DFT results

orthorhombic MgSn3O4 (space group Pmm2), isolated sheet, 1L nanosheet; r²SCAN+D3(BJ); mean nearest-neighbor separation: 2.085 Å; thickness excluding van der Waals radii: 2.366 Å; lattice parameter along the a axis: 3.887 Å; unit-cell parameter b: 7.457 Å
B1 InN(001) surface, film 9.3 angstroms in thickness; PBEsol; mean nearest-neighbor separation: 2.305 Å; height difference between the highest and lowest nuclei in the film: 6.949 Å; shortest nearest-neighbor distance: 2.302 Å
trigonal MgCd2Cl6 (space group P-31m), isolated sheet, number of layers: 2; r²SCAN+D3(BJ); mean nearest-neighbor separation: 2.540 Å; thickness excluding van der Waals radii: 8.746 Å; mean layer spacing: 5.900 Å
orthorhombic GeZrO4(010) surface (space group Cmmm), film 10.0 angstroms in thickness; r2SCAN; mean nearest-neighbor separation: 1.941 Å; height difference between the highest and lowest nuclei in the film: 9.164 Å; shortest nearest-neighbor distance: 1.839 Å
trigonal ordered Al2P0.5Sb0.5Bi(11-20) surface (space group P3m1), film 8.7 angstroms in thickness; PBE; mean nearest-neighbor separation: 2.586 Å; height difference between the highest and lowest nuclei in the film: 7.500 Å; shortest nearest-neighbor distance: 2.312 Å
YSc2N3, (110)-oriented slab, thickness ≈ 9 Å, indexed as {100} in the underlying cubic cell, Ga substituted for the outermost Y; PBEsol; mean nearest-neighbor separation: 2.157 Å; thickness excluding van der Waals radii: 6.854 Å; substituent–host nearest-neighbor distance in the film: 2.024 Å
chalcopyrite ZnGeP2(110) surface (space group I-42d), film 5.8 angstroms in thickness; PBE; mean nearest-neighbor separation: 2.317 Å; height difference between the highest and lowest nuclei in the film: 4.491 Å; shortest nearest-neighbor distance: 2.240 Å
rhombohedral ordered Sn0.5Ge0.5S0.5Te0.5(11-20) surface (space group R3m), film 4.2 angstroms in thickness; PBEsol; mean nearest-neighbor separation: 2.559 Å; height difference between the highest and lowest nuclei in the film: 2.034 Å; shortest nearest-neighbor distance: 2.412 Å
AlB2-type ThAl2(11-20) surface, film 4.4 angstroms in thickness; r2SCAN; mean nearest-neighbor separation: 2.789 Å; height difference between the highest and lowest nuclei in the film: 2.351 Å; shortest nearest-neighbor distance: 2.601 Å
ε-FeSi (space group P213), (001) surface, 4.4 Å film; r2SCAN (remark: doubtful); mean nearest-neighbor separation: 2.290 Å; height difference between the highest and lowest nuclei in the film: 2.966 Å; shortest nearest-neighbor distance: 2.283 Å
BaCd2Sb2 (space group P-3m1), (10-11) surface, 7.3 Å film; PBEsol; mean nearest-neighbor separation: 2.920 Å; height difference between the highest and lowest nuclei in the film: 4.487 Å; shortest nearest-neighbor distance: 2.765 Å
tetragonal GaSb(100) surface (space group I-4m2), film 16.6 angstroms in thickness; PBE; mean nearest-neighbor separation: 2.851 Å; height difference between the highest and lowest nuclei in the film: 14.32 Å; shortest nearest-neighbor distance: 2.829 Å